crystal, system, method, remark, intensity-weighted ⟨ν̃_harm⟩ [cm⁻¹]
a-SiO2 (4.1 OH/nm²), "band of the Si-O stretch of OH bonded to Si (mixed with the motion of the slab's own bonds; the lower in wavenumber of 2 such; 2 modes per cell) at the reacting site after the step O-H* + O-HfBr3* → (O)2HfBr2* + HBr (earlier: HfBr4 binds at O-H and loses Br as HBr), cell covering 1.5 square nanometres", rev-vdW-DF2, "such values missed their lab check in r2SCAN+rVV10; one small patch, and a learned potential made the glass; the product may have lower forms", 933